Calculated properties

Q: What does r²SCAN give for neutral N at an interstitial site (N_i) in orthorhombic RhMgSi2 (Cmcm, orthorhombic) (supercell size: 32 atoms, reference: pure elements)?
A: The E_form is -0.44 eV.

Task: estimate the r2SCAN+SOC result for a Ga substitutional on Zn (Ga_Zn) in tetragonal In2ZnTi (P4/mmm, tetragonal) (substitution level 1/8).
Answer: density of states N(E) averaged over approximately E_F ± 0.4 eV 0.388 states/eV per atom

Q: What does LDA give for a Fe substitutional on B (Fe_B) in chalcopyrite CuBSe2 (I-42d, tetragonal) (substitution level 1/10) (remark: doubtful: the moment doesn't fit the electron count, so bands are partly filled on this k-mesh)?
A: The calculated widest DOS gap near the Fermi level E_F is 0.943 eV and the calculated E_LUMO − E_HOMO is 0.000 eV.

Q: What does PBEsol+DMFT give for the (110) face of cubic AlFeCrW (F-43m, cubic) (4.1-Å-thick slab)?
A: The largest local d moment surviving at long times in the paramagnet is 2.217 μB and the largest equal-time local magnetic moment of any d shell is 2.844 μB.

Task: estimate the PET-OMat-S (machine-learned potential) result for a neutral Ta vacancy (V_Ta) in trigonal MoTa2Ti6 (P-3, trigonal) (supercell size: 27 atoms, reference: pure elements).
Answer: E_form 1.45 eV

Q: What does HSE06 give for Li4BaBi2 (R-3m) (remark: doubtful: it includes the strain energy of another functional's geometry)?
A: The E_f is -0.80 eV/atom.

Q: What does GGA-PBEsol give for the (001) face of monoclinic V2NiS4 (C2/m, monoclinic) (10.4-Å-thick slab)?
A: The nearest-neighbor distance averaged over all atoms is 2.170 Å, the slab thickness d between the centres of the outermost atoms is 9.850 Å and the smallest interatomic separation is 2.105 Å.

Task: estimate the r²SCAN result for a neutral H vacancy (V_H) (site 4 of 4) in monoclinic ZnN2H4Te (P2_1, monoclinic) (simulation box of 32 atoms).
Answer: calculated E_LUMO − E_HOMO 1.080 eV

Task: estimate the PET-MAD-S 1.6 (machine-learned potential) result for hexagonal Al3Rh (P6_3/mmc, hexagonal).
Answer: mean atomic volume 15.2 Å3/atom

Task: estimate the BLYP result for the (100) face of tetragonal ZrCuP2 (P4/nmm, tetragonal) (7.1-Å-thick slab) (remark: doubtful: it includes the strain energy of another functional's geometry).
Answer: surface energy γ 0.99 J/m²

Task: estimate the r²SCAN result for triclinic CoFe3Mo (P1, triclinic) (remark: doubtful).
Answer: net spin moment 1.79 μB/atom

Task: estimate the HSE06 result for the (110) face of tetragonal Ti2Zr3Mg (P4/mmm, tetragonal) (6.4-Å-thick slab).
Answer: density of states N(E) averaged over approximately E_F ± 0.2 eV 1.181 states/eV per atom

Task: estimate the GGA-PBEsol result for Na3SmBr6 (R-3).
Answer: net spin moment 0.50 μB/atom

Q: What does GGA-PBEsol give for tetragonal AlCoTi (I4mm, tetragonal)?
A: The bulk modulus K is 155 GPa.

Q: What does GGA-PBEsol give for a neutral N vacancy (V_N) (next to 6 Nb) in hexagonal Nb3ZrN4 (P-6m2, hexagonal) (supercell size: 32 atoms, reference: pure elements)?
A: The E_form is 3.22 eV.

Q: What does optB86b-vdW give for tetragonal NiYP2 (I-4m2, tetragonal)?
A: The density of states N(E) averaged over approximately E_F ± 0.4 eV is 0.340 states/eV per atom.